Task: estimate the PBEsol result for SrTiO<sub>3</sub> perovskite (1 In replacing Ti, 1 H interstitial, 8-f.u. cell) (stress-free P1 cell, most stable ordering found, pseudocubic frame with a ≤ b ≤ c) (remark: not checked against measurements).
Answer: unit-cell dimension a 3.874 Å, unit cell parameter b 3.907 Å, lattice parameter c 4.020 Å, V per formula unit 60.83 Å³, mean angle subtended at a shared anion by adjacent octahedral cations 166.6 ° and maximum deviation from 90° of the angles between lattice vectors 0.2 °

Task: estimate the r2SCAN+rVV10 result for layered hexagonal (held flat) GaN with La on 8.33% of the cation sites (stress-free, one quasi-random Ga44La4N48 cell) (remark: not checked against measurements).
Answer: a-axis length 3.377 Å and lattice constant c 4.818 Å

Q: What does PBEsol give for perovskite (SrTiO<sub>3</sub>)_4 containing 1 substitutional Cd at Sr positions (stress-free, space group P1, pseudocubic axes a ≤ b ≤ c) (remark: not checked against measurements)?
A: The unit-cell dimension a is 3.847 Å, the unit cell parameter b is 3.862 Å, the lattice parameter c is 3.892 Å, the V per formula unit is 57.84 Å³ and the mean angle subtended at a shared anion by adjacent octahedral cations is 161.0 °.

Task: estimate the r2SCAN+rVV10 result for rutile TiO<sub>2</sub> codoped with 1 Mg_Ti and 2 Ta_Ti per 8 f.u. (lowest-energy atomic arrangement found, Imm2 after optimization at zero stress, referred to ideal rutile axes a ≤ b) (remark: not checked against measurements).
Answer: unit-cell dimension a 4.632 Å, unit cell parameter b 4.632 Å, lattice parameter c 2.996 Å and V per formula unit 32.14 Å³

Q: What does LDA give for an anatase TiO<sub>2</sub> supercell of 8 formula units with 2 Ti replaced by Sc and 2 Li added interstitially (most stable of the configurations tested, unstressed C2/m structure, axes as in ideal anatase with a ≤ b) (remark: not checked against measurements; functionals give different space groups)?
A: The unit-cell dimension a is 3.845 Å, the unit cell parameter b is 3.872 Å, the lattice parameter c is 9.403 Å, the V per formula unit is 35.01 Å³ and the maximum deviation from 90° of the angles between lattice vectors is 0.6 °.

Q: What does r2SCAN+rVV10 give for perovskite CaZrO3 ((110) film at +2% biaxial strain, space group Pnma, pseudocubic axes a ≤ b) (remark: not checked against measurements)?
A: The unit-cell dimension a is 3.991 Å, the unit cell parameter b is 3.991 Å, the lattice parameter c is 4.079 Å, the V per formula unit is 64.91 Å³, the mean angle subtended at a shared anion by adjacent octahedral cations is 145.3 ° and the maximum deviation from 90° of the angles between lattice vectors is 2.6 °.

Q: What does LDA give for GaN in the NaCl (B1) structure containing 16.7% indium on the metal sites (no applied stress, one SQS realization with cell contents Ga<sub>40</sub>In<sub>8</sub>N<sub>48</sub>) (remark: not checked against measurements)?
A: The a-axis length is 4.270 Å.

Q: What does PBEsol give for polar orthorhombic ZrO<sub>2</sub> with Ti substituting for 6.25% of the cations ((001) epitaxial film, -1% biaxial strain, alloy modeled by one Zr<sub>30</sub>Ti<sub>2</sub>O<sub>64</sub> SQS) (remark: not checked against measurements)?
A: The a-axis length is 5.196 Å, the b-axis lattice parameter is 4.980 Å and the lattice constant c is 5.087 Å.

Q: What does r2SCAN+rVV10 give for wurtzite AlN with Zn on 6.25% of the cation sites and Mo on 2.08% of the cation sites (stress-free, one quasi-random Al44Zn3MoN48 cell) (remark: not checked against measurements)?
A: The a-axis length is 3.122 Å and the lattice constant c is 4.992 Å.

Q: What does HSE06 give for polar orthorhombic (Pca21) HfO2 with Ga on 18.8% of the cation sites and compensating vacancies on 4.69% of the O sites (stress-free, one quasi-random Hf26Ga6O61 cell) (remark: not checked against measurements)?
A: The a-axis length is 5.229 Å, the b-axis lattice parameter is 5.005 Å and the lattice constant c is 5.060 Å.

Q: What does r2SCAN give for wurtzite GaN with Sc on 41.7% of the cation sites ((0001) film at 0% biaxial strain, one quasi-random Ga28Sc20N48 cell) (remark: not checked against measurements)?
A: The a-axis length is 3.337 Å and the lattice constant c is 5.203 Å.

Task: estimate the r2SCAN+rVV10 result for In-substituted wurtzite AlN (33.3% cation-site substitution) ((0001) epitaxial film, +2% biaxial strain, alloy modeled by one Al<sub>32</sub>In<sub>16</sub>N<sub>48</sub> SQS) (remark: not checked against measurements).
Answer: a-axis length 3.307 Å and lattice constant c 5.157 Å

Q: What does r2SCAN give for Er-substituted wurtzite AlN (8.33% cation-site substitution) (no applied stress, one SQS realization with cell contents Al<sub>44</sub>Er<sub>4</sub>N<sub>48</sub>) (remark: not checked against measurements)?
A: The a-axis length is 3.167 Å and the lattice constant c is 5.026 Å.

Q: What does PBEsol give for perovskite (SrTiO<sub>3</sub>)_4 containing 1 substitutional Zr at Ti positions (pseudomorphic (001) film on LaNiO<sub>3</sub>, P4 phase, pseudocubic frame with a ≤ b) (remark: not checked against measurements; for one orientation of the dopants)?
A: The unit-cell dimension a is 3.796 Å, the unit cell parameter b is 3.796 Å, the lattice parameter c is 4.112 Å, the V per formula unit is 59.25 Å³ and the mean angle subtended at a shared anion by adjacent octahedral cations is 164.5 °.

Q: What does HSE06 give for the polar Pca2₁ phase of HfO<sub>2</sub> with 6.25 cat.% Sc and 6.25 cat.% Ta (no applied stress, one SQS realization with cell contents Hf<sub>28</sub>Sc<sub>2</sub>Ta<sub>2</sub>O<sub>64</sub>) (remark: not checked against measurements)?
A: The a-axis length is 5.237 Å, the b-axis lattice parameter is 5.021 Å and the lattice constant c is 5.052 Å.

Task: estimate the PBEsol result for KNbO<sub>3</sub> (perovskite) ((001) film, biaxial ε<sub>∥</sub> = +3%, SG Amm2, pc axes a ≤ b) (remark: not checked against measurements).
Answer: unit-cell dimension a 4.125 Å, unit cell parameter b 4.125 Å, lattice parameter c 3.913 Å, V per formula unit 66.57 Å³ and mean angle subtended at a shared anion by adjacent octahedral cations 169.2 °

Task: estimate the r2SCAN result for (Zn, Ti)-codoped w-GaN with Zn on 8.33% and Ti on 8.33% of cation sites ((0001) epitaxial film, -2% biaxial strain, alloy modeled by one Ga<sub>40</sub>Zn<sub>4</sub>Ti<sub>4</sub>N<sub>48</sub> SQS) (remark: not checked against measurements).
Answer: a-axis length 3.139 Å and lattice constant c 5.246 Å

Task: estimate the r2SCAN result for Sc<sub>3</sub>Ni<sub>4</sub>Si<sub>4</sub> [Immm] (cell setting with a < b < c).
Answer: unit cell dimension a 3.832 Å, unit-cell parameter b 6.434 Å and lattice parameter c 12.577 Å

Q: What does PBEsol give for layered hexagonal (held flat) GaN with B on 4.17% of the cation sites (stress-free, one quasi-random Ga46B2N48 cell) (remark: not checked against measurements)?
A: The a-axis length is 3.258 Å and the lattice constant c is 4.857 Å.

Q: What does r2SCAN+rVV10 give for Al<sub>0.67</sub>Sc<sub>0.33</sub>N constrained to the flat-layered hexagonal structure and containing 12.5% Zn on a cation basis plus compensating V_N on 4.17% of the N sublattice (no applied stress, one SQS realization with cell contents Al<sub>26</sub>Sc<sub>16</sub>Zn<sub>6</sub>N<sub>46</sub>) (remark: not checked against measurements)?
A: The a-axis length is 3.464 Å and the lattice constant c is 4.293 Å.

Task: estimate the PBEsol result for Y-substituted wurtzite AlN (16.7% cation-site substitution) ((0001) epitaxial film, -3% biaxial strain, alloy modeled by one Al<sub>40</sub>Y<sub>8</sub>N<sub>48</sub> SQS) (remark: not checked against measurements).
Answer: a-axis length 3.133 Å and lattice constant c 5.201 Å

Q: What does r2SCAN+rVV10 give for La-substituted wurtzite Ga<sub>0.75</sub>Sc<sub>0.25</sub>N (8.33% cation-site substitution) (no applied stress, one SQS realization with cell contents Ga<sub>32</sub>Sc<sub>12</sub>La<sub>4</sub>N<sub>48</sub>) (remark: not checked against measurements)?
A: The a-axis length is 3.340 Å and the lattice constant c is 5.245 Å.

Q: What does LDA give for zinc-blende Al<sub>0.67</sub>Sc<sub>0.33</sub>N co-doped with 2.08% Ca on the cation sublattice and 2.08% O on the anion sublattice (no applied stress, one SQS realization with cell contents Al<sub>31</sub>Sc<sub>16</sub>CaN<sub>47</sub>O) (remark: not checked against measurements)?
A: The a-axis length is 4.510 Å.

Task: estimate the r2SCAN result for NbC (niobium monocarbide) [Fm-3m].
Answer: unit cell dimension a 4.479 Å
In the lab, it shows a = 4.47 Å (fcc, 298 K).

Task: estimate the LDA result for Mg-substituted ZnO in the layered hexagonal phase, kept flat, with Mg at 33.3% cation-site occupancy (lattice-matched in plane to wurtzite (0001), biaxially strained by 0%, one SQS supercell (Zn<sub>32</sub>Mg<sub>16</sub>O<sub>48</sub>)) (remark: not checked against measurements).
Answer: a-axis length 3.205 Å and lattice constant c 4.651 Å

Task: estimate the r2SCAN result for SrNi<sub>2</sub>Sb<sub>2</sub> [I4/mmm].
Answer: unit cell dimension a 4.431 Å and lattice parameter c 10.831 Å

Q: What does LDA give for the polar Pca2₁ phase of ZrO<sub>2</sub> with 6.25 cat.% La and 6.25 cat.% Ta (no applied stress, one SQS realization with cell contents Zr<sub>28</sub>La<sub>2</sub>Ta<sub>2</sub>O<sub>64</sub>) (remark: not checked against measurements)?
A: The a-axis length is 5.230 Å, the b-axis lattice parameter is 5.052 Å and the lattice constant c is 5.063 Å.

Task: estimate the RPBE result for tetragonal palladium(II) oxide.
Answer: unit cell dimension a 3.130 Å and lattice parameter c 5.443 Å
Measurements on it find a = 3.035, c = 5.325 Å (tetragonal).

Task: estimate the PBEsol result for CaTiO<sub>3</sub> (perovskite) ((001) film clamped to the lattice of SrRuO3, space group Pmn21, pseudocubic axes a ≤ b) (remark: not checked against measurements).
Answer: unit-cell dimension a 3.900 Å, unit cell parameter b 3.900 Å, lattice parameter c 3.743 Å, V per formula unit 56.94 Å³ and mean angle subtended at a shared anion by adjacent octahedral cations 153.5 °

Q: What does LDA give for a rutile cell of 8 TiO<sub>2</sub> formula units with substitution of 1 La for Ti and 1 Cl for O (lowest-energy atomic arrangement found, Imm2 after optimization at zero stress, referred to ideal rutile axes a ≤ b) (remark: not checked against measurements)?
A: The unit-cell dimension a is 4.840 Å, the unit cell parameter b is 4.840 Å, the lattice parameter c is 3.021 Å, the V per formula unit is 35.08 Å³ and the maximum deviation from 90° of the angles between lattice vectors is 7.5 °.

Task: estimate the r2SCAN+rVV10 result for perovskite BaTiO3 with 7 Ca for Ba in 8 formula units (one quasi-random cell, stress-free, space group Pm, pseudocubic axes a ≤ b ≤ c) (remark: not checked against measurements).
Answer: unit-cell dimension a 3.825 Å, unit cell parameter b 3.857 Å, lattice parameter c 3.872 Å, V per formula unit 57.12 Å³, mean angle subtended at a shared anion by adjacent octahedral cations 157.1 ° and maximum deviation from 90° of the angles between lattice vectors 0.2 °

Task: estimate the PBEsol result for the polar Pca2₁ phase of HfO<sub>2</sub> with 3.12 cat.% Y and 3.12 cat.% Nb (no applied stress, one SQS realization with cell contents Hf<sub>30</sub>YNbO<sub>64</sub>) (remark: not checked against measurements).
Answer: a-axis length 5.233 Å, b-axis lattice parameter 5.023 Å and lattice constant c 5.048 Å